DFT results

| crystal | space group | case | theory | remark | result |
|---|---|---|---|---|---|
| Cs$_2$RuO$_2$Cl$_4$ | I4/mmm, tetragonal | - | DFT (r2SCAN) | without LO-TO splitting | highest Γ-point phonon frequency 908 cm-1 |
| MgHg$_2$S$_3$ | Imm2, orthorhombic | - | PET-OMat-S (machine-learned potential) | - | Hill shear modulus 17.54 GPa; E$_{Hill}$ 47.22 GPa; Poisson's ratio from the Hill-averaged bulk and shear moduli 0.346; longitudinal sound velocity v$_l$ (polycrystalline) 3.630 km s⁻¹; transverse elastic wave velocity in the polycrystal 1.762 km s⁻¹; elastic Debye temperature θ$_D$ 200.2 K |
| CaNi$_3$ZnAl | P2/m, monoclinic | -1% uniaxial strain along [100] | HISS | - | cell volume per atom 15 Å³/atom |
| Mn | R$\bar{3}$m, rhombohedral | -2% biaxial strain in the (0001) plane | PET-OMAD-S (machine-learned potential) | without LO-TO splitting | highest Γ-point phonon frequency 288 cm-1 |
| zinc-blende BeSe | - | +1.5% biaxial strain in the (001) plane | r2SCAN-L | - | elastic strain energy 3.244 meV per atom; avg. in-plane stress (+ = tension) 2.011 GPa |
| Cs$_2$KMoBrF$_5$ | I4mm, tetragonal | +1.5% biaxial strain in the (001) plane | r2SCAN+D3(BJ)-ATM | - | calculated electronic band gap 2.7 eV |
| Rb2LiTlI4 | P2/m | - | DFT-LDA | - | hole effective mass m$_h$* harmonically averaged over directions 0.806 m_0; Hill shear modulus 7.65 GPa; E$_{Hill}$ 20.14 GPa; Poisson's ratio from the Hill-averaged bulk and shear moduli 0.317; longitudinal sound velocity v$_l$ (polycrystalline) 2.430 km s⁻¹ |
| Ti$_4$Si$_3$GeSe$_4$ | I$\bar{4}$2m, tetragonal | - | DFT (PBEsol) | - | cell volume per atom 16 Å³/atom |
| HgPbS$_2$ | P$\bar{4}$m2, tetragonal | at 0.5 GPa | hybrid DFT (HSE06) | - | calculated electronic band gap 1.2 eV |
| W$_3$MoS$_4$O$_4$ | Pm, monoclinic | -1% uniaxial strain along [100] | BEEF-vdW | - | cell volume per atom 16 Å³/atom |
| CaSn2Se3 | Immm | - | DFT (PBEsol) | - | bulk elastic modulus 54 GPa |
| TaCo$_2$B$_2$ | I4/mmm, tetragonal | - | HSE03 | - | cell volume per atom 9 Å³/atom |